Simulation summary

Compound	Case	Theory	Remark	Electronic energy change of the reaction, ΔE [eV]	Gibbs free energy change at 200 °C for gaseous reactants and products each at 1 bar [eV]	Gibbs free energy change at 300 °C for gaseous reactants and products each at 1 bar [eV]	Gibbs free energy change at 400 °C for gaseous reactants and products each at 1 bar [eV]
reaction Ti(N(CH3)2)2Cl2(g) + 2 SiH3N(CH3)2(g) → TiSi2(s) + 4 CH3NCH2(g) + 4 H2(g) + 2 HCl(g)	-	optB88-vdW//rev-vdW-DF2	this method missed its lab check, putting depositions too far uphill	7.61	2.55	1.67	0.78
reaction Ni(Me-amd)2(g) → Ni(s) + CH3NC(CH3)NCH2(g) + CH3CHNCH3(g) + HCN(g) + H2(g)	Me-amd: N,N'-dimethylacetamidinate	rev-vdW-DF2	this method missed its lab check, putting depositions too far uphill	2.37	-0.15	-0.59	-1.03
the reaction W(CO)6(g) + 4 CH3CH2OH(g) → W(s) + 6 CH3CHO(g) + 2 CO2(g)	-	optB88-vdW//rev-vdW-DF2	this method missed its lab check, putting depositions too far uphill	1.25	-1.19	-1.62	-2.04
the reaction Ru(CH2CHCHCH2)(PhEt)(g) + 32/3 O3(g) → Ru(s) + 12 CO2(g) + 8 H2O(g)	PhEt: ethylbenzene	optB88-vdW//rev-vdW-DF2	this method missed its lab check, putting depositions too far uphill	-81.43	-86.53	-87.68	-88.82
overall reaction CoH(PF3)4(g) + Si2Cl6(g) + (5/2)H2(g) = CoSi2(s) + 4PF3(g) + 6HCl(g)	-	optB88-vdW//rev-vdW-DF2	this method missed its lab check, putting depositions too far uphill	5.48	1.13	0.29	-0.54
reaction Ir(hfac)(CO)2(g) + 2 HCOOH(g) → Ir(s) + CF3CHO(g) + 7 CO(g) + 1/2 H2(g) + 3 HF(g)	hfac: hexafluoroacetylacetonate	optB88-vdW//rev-vdW-DF2	this method missed its lab check, putting depositions too far uphill	5.68	-1.33	-2.63	-3.93
reaction Hf(N(CH3)2)4(g) + 1/2 Si2H6(g) → HfSi(s) + 4 CH3NCH2(g) + 7/2 H2(g)	-	rev-vdW-DF2	this method missed its lab check, putting depositions too far uphill	4.81	0.33	-0.46	-1.25
reaction 5 MoBr4(g) + 29/3 SiH3CH3(g) → Mo5Si3(s) + 20/3 SiBr3CH3(g) + 13 H2(g) + 3 CH4(g)	-	rev-vdW-DF2	this method missed its lab check, putting depositions too far uphill	-16.89	-19.77	-20.32	-20.89
the reaction 5 Ti(N(CH3)2)4(g) + 9 SiH2Cl2(g) → Ti5Si3(s) + 6 SiHCl3(g) + 20 CH3NCH2(g) + 16 H2(g)	-	r2SCAN+rVV10//rev-vdW-DF2	this method missed its lab check, putting depositions too far uphill	28.97	7.45	3.72	-0.05
reaction Rh(EtCp)(CO)2(g) + 2 CH3OH(g) → Rh(s) + EtCpH(g) + 1/20 cyclo[C(CHCH3)CHCHCHCH](g) + 2 CO2(g) + 33/20 CH4(g)	EtCpH: 1-ethylcyclopentadiene	RPBE//rev-vdW-DF2	this method missed its lab check, putting depositions too far uphill	-2.21	-3.17	-3.35	-3.52
reaction Cu(P(CH3)3)Cp(g) + 2 [AlH(CH3)2]2(g) → CuAl(s) + Al(CH3)2Cp(g) + 2 Al(CH3)3(g) + P(CH3)3(g) + 2 H2(g)	-	optB88-vdW//rev-vdW-DF2	this method missed its lab check, putting depositions too far uphill	0.38	-1.75	-2.15	-2.55
reaction Sc(acac)3(g) + 1/3 Si3H8(g) → ScSi(s) + 9/4 CH3C(O)CHCCH2(g) + 15/4 CO(g) + 61/12 H2(g)	acac: acetylacetonate	RPBE//rev-vdW-DF2	this method missed its lab check, putting depositions too far uphill	12.93	4.75	3.31	1.88
reaction Zr(N(CH3)2)4(g) + 2/3 Si3H8(g) → ZrSi2(s) + 4 CH3NCH2(g) + 14/3 H2(g)	-	RPBE//rev-vdW-DF2	this method missed its lab check, putting depositions too far uphill	3.62	-1.30	-2.17	-3.04
the reaction MoH2Cp2(g) + 2 SiHCl3(g) + 3 H2(g) → MoSi2(s) + CpH(g) + 3/2 C2H4(g) + C2H2(g) + 6 HCl(g)	-	RPBE//rev-vdW-DF2	this method missed its lab check, putting depositions too far uphill	4.44	1.81	1.24	0.68
reaction Pt(CH3)2(CO)2(g) + HCOOH(g) → Pt(s) + CO2(g) + 2 CO(g) + 2 CH4(g)	-	r2SCAN+rVV10//rev-vdW-DF2	this method missed its lab check, putting depositions too far uphill	-0.79	-2.65	-3.00	-3.35
the reaction Al(CH3CH(CH2)CH3)3(g) + RuCp2(g) → RuAl(s) + 23/8 CH3C(CH2)CH3(g) + 7/2 CH3CCH(g)	-	r2SCAN+rVV10//rev-vdW-DF2	this method missed its lab check, putting depositions too far uphill	5.72	1.47	0.67	-0.14
reaction 1/2 [Cu(iPr-amd)]2(g) + 1/4 [Al(CH3)3]2(g) → Cu(s) + 1/2 Al(iPr-amd)(CH3)2(g) + 1/2 CH3CH(CH3)NC(CH3)NC(CH3)CH3(g) + 1/2 CH4(g)	iPr-amd: N,N'-diisopropylacetamidinate	RPBE//rev-vdW-DF2	this method missed its lab check, putting depositions too far uphill	-1.08	-1.77	-1.90	-2.03
reaction Mo(CH2CHCH2)Cp(CO)2(g) + 14/3 O3(g) → Mo(s) + 6 CO2(g) + 4 CO(g) + 5 H2(g)	-	rev-vdW-DF2	this method missed its lab check, putting depositions too far uphill	-29.67	-36.52	-37.77	-39.01
the reaction Co(iPr-amd)2(g) → Co(s) + HiPr-amd(g) + CH3CH(CH3)NCCH2(g) + CH3CN(g) + 1/2 C2H4(g) + H2(g)	HiPr-amd: N,N'-diisopropylacetamidine, iPr-amd: N,N'-diisopropylacetamidinate	RPBE//rev-vdW-DF2	this method missed its lab check, putting depositions too far uphill	1.29	-1.97	-2.56	-3.15
reaction Ni(iPr-dad)2(g) + Al(CH3CH(CH2)CH3)3(g) → NiAl(s) + 2 iPr-dad(g) + 3 CH3C(CH2)CH3(g) + 3/2 H2(g)	iPr-dad: 1,4-diisopropyl-1,4-diazabutadiene	RPBE//rev-vdW-DF2	this method missed its lab check, putting depositions too far uphill	-0.20	-4.22	-4.95	-5.68
reaction Mo5Si3(s) + MoCl4(g) → 2 Mo3Si(s) + SiCl4(g)	-	rev-vdW-DF2	this method missed its lab check, putting depositions too far uphill	-1.92	-1.68	-1.63	-1.58